formula  system  method  remark  log10[uptake rate on Cu(111) / uptake rate on SiOCH] at 250 °C  log10[uptake rate on Cu(111) / uptake rate on SiOCH] at 350 °C
bare Cu(111) surface versus a methylated amorphous SiO2 surface used to model SiOCH, with 2.8 Si-CH3 and 1.4 OH per nm²  initial uptake of (2,4-dimethylpentadienyl)(ethylcyclopentadienyl)ruthenium after the inhibitor bis(dimethylamino)dimethylsilane (100 Pa; a layer with a one-molecule gap in each cell wherever it stays, which leaves SiOCH with none), at 10 Pa precursor  transition-state theory on r2SCAN+rVV10 (no better than guessing on published processes)  this method missed its lab check on sticking probabilities; first steps on ideal surfaces, not a film's selectivity; one patch of a glass that a learned potential made; the slab may have a lower form; this approach missed its lab check on selectivity; uptake on Cu(111) may be too high; uptake on SiOCH may be too low  7.9  6.2